First-principles data

Within GW (G₀W₀@r2SCAN), MoCdInF6 (P312) is found to have a calculated E_g of 4.0 eV.
ScAl2N3 (I-4m2) was studied in RS-DDH, where its calculated E_g equals 3.9 eV.
Within HSE06+D3(BJ), 1T-TaSe2 (P-3m1) (-1.6% [11-20] uniaxial strain) is found to have a calculated E_g of 0.0 eV. Experimentally, unstrained TaSe2 (2H, P63/mmc) has a band gap of 0 eV (a metal, no gap).
Within DFT (LDA), L12 MnPt3 (Pm-3m) is found to have a calculated E_g of 0.0 eV.
Within DFT-r2SCAN, Cs2TeO4 (I4/mmm) is found to have a calculated E_g of 1.6 eV.
Within AM05, Ba2SrPbPt2O6 (Cm) is found to have a calculated E_g of 0.2 eV.
MgCd2Se3 (Cmc21) was studied in DFT-r2SCAN, where its calculated E_g equals 1.8 eV.
Within evGW@r2SCAN, Rb2AgCuTe2 (P-6m2) (fixed K2AgCuTe2 cell) is found to have a calculated E_g of 1.7 eV.
CrB-type ScSi (Cmcm) (-3% [010] uniaxial strain, lateral dimensions fixed) was studied in HISS, where its calculated E_g equals 0.0 eV. Measurements on unstrained ScSi (Cmcm) find a band gap of 0 eV (metallic, no gap).
AgSbF6 (R-3) (at a pressure of 12 GPa) was studied in DFT (LDA), where its calculated E_g equals 1.3 eV.
Ti2CoAl2 (P-1) was studied in DFT-PBEsol (remark: doubtful: it relaxed to a cell whose proportions differ from the given one's by over 8%), where its calculated E_g equals 0.0 eV.
Within rev-vdW-DF2, In3AlSbAs3 (Pm) is found to have a calculated E_g of 0.0 eV.